First-principles data

With optB88-vdW//r2SCAN+rVV10, we obtain for MoCl5 adsorbed on a full inhibitor layer of methanesulfonic acid (bound by MeSO3H + NH2* → CH3SO3* + NH3; 3.4 per nm²), less one molecule per cell, on a-Si3N4 with 4.3 NH2/nm² and 4.3 NH/nm² (1.16 nm² surface unit cell) (remark: not checked against measurements; one patch of a glass that a learned potential made; the slab has a lower form) a ΔE_ads for the molecularly adsorbed state (negative = stable) of -1.18 eV.
Calculations on tricarbonyl(trimethylenemethane)ruthenium adsorbed on a full inhibitor layer of HCOOH (bound by HCOOH + OH* → CHO2* + H2O; 1.4 per nm²), less one molecule per cell, on methylated a-SiO2 slab modeling SiOCH, bearing 2.8 Si-CH3 groups and 1.4 OH groups per nm² (1.45 nm² surface unit cell) with ωB97M-V//r2SCAN+rVV10 (remark: not checked against measurements; one patch of a glass that a learned potential made; the slab may have a lower form) yield a ΔE_ads for the molecularly adsorbed state (negative = stable) of -0.57 eV.
With ωB97M-V//r2SCAN+rVV10, we obtain for (cyclopentadienyl)tris(dimethylamido)hafnium adsorbed on a full inhibitor layer of butylphosphonic acid (bound by BuPO3H2 + OH* → PC4H10O3* + H2O; 3.3 per nm²) on non-crystalline HfO2 with 6.7 surface OH groups per square nanometer (1.19 nm² surface unit cell) (remark: not checked against measurements; one patch of a glass that a learned potential made) a ΔE_ads for the molecularly adsorbed state (negative = stable) of -0.98 eV.
Calculations on tricarbonyl(2,3-dimethylbutadiene)ruthenium adsorbed on a full inhibitor layer of butanethiol (bound by BuSH → C4H9S* + ½ H2; 5.7 per nm²) on bare (0001) face of ruthenium (1.57 nm² surface unit cell) with rev-vdW-DF2//r2SCAN+rVV10 (remark: not checked against measurements) yield a ΔE_ads for the molecularly adsorbed state (negative = stable) of -0.39 eV.
Calculations on H2 adsorbed on a full inhibitor layer of HCOOH (bound by HCOOH + OH* → CHO2* + H2O; 4.5 per nm²) on non-crystalline Al2O3 with 7.2 surface OH groups per square nanometer (1.11 nm² surface unit cell) with optB88-vdW//r2SCAN+rVV10 (remark: r2SCAN+rVV10 missed its lab check on layers' densities and losses; one patch of a glass that a learned potential made; the slab has a lower form) yield a ΔE_ads for the molecularly adsorbed state (negative = stable) of -0.12 eV.
With r2SCAN+rVV10, we obtain for tricarbonyl(2,3-dimethylbutadiene)ruthenium adsorbed on a full inhibitor layer of pyridine (bound by pyridine → C5H4N* + ½ H2; 4.7 per nm²), less one molecule per cell, on bare (111) face of copper (1.48 nm² surface unit cell) (remark: not checked against measurements) a ΔE_ads for the molecularly adsorbed state (negative = stable) of -0.92 eV.
With rev-vdW-DF2//r2SCAN+rVV10, we obtain for MoCl5 adsorbed on a full inhibitor layer of 1,2,4-triazole (bound by triazole → C2H3N3*; 2.7 per nm²) on bare (110) face of tungsten (1.48 nm² surface unit cell) (remark: not checked against measurements; the inhibitors move aside, over an unknown barrier) a ΔE_ads for the molecularly adsorbed state (negative = stable) of -2.25 eV.
With optB88-vdW//r2SCAN+rVV10, we obtain for tricarbonyl(trimethylenemethane)ruthenium adsorbed on a full inhibitor layer of thiophene (bound by thiophene → C4H3S* + ½ H2; 3.9 per nm²), less one molecule per cell, on bare TiN(100) (1.78 nm² cell) (remark: not checked against measurements) a ΔE_ads for the molecularly adsorbed state (negative = stable) of -1.31 eV.
Calculations on Mo(CO)6 adsorbed on a full inhibitor layer of butylamine (bound by BuNH2 → C4H10N* + ½ H2; 5.9 per nm²) on bare Mo(110) (1.54 nm² cell) with optB88-vdW//r2SCAN+rVV10 (remark: not checked against measurements) yield a ΔE_ads for the molecularly adsorbed state (negative = stable) of -0.50 eV.
Calculations on tetrakis(dimethylamido)hafnium adsorbed on a full inhibitor layer of trimethoxy(propyl)silane (bound by Si(nPr)(OMe)3 + H* → SiC5H13O2* + CH4O; 2.0 per nm²) on non-crystalline TiO2 with 4.1 surface OH groups per square nanometer (1.46 nm² surface unit cell) with optB88-vdW//r2SCAN+rVV10 (remark: not checked against measurements; one patch of a glass that a learned potential made) yield a ΔE_ads for the molecularly adsorbed state (negative = stable) of -1.22 eV.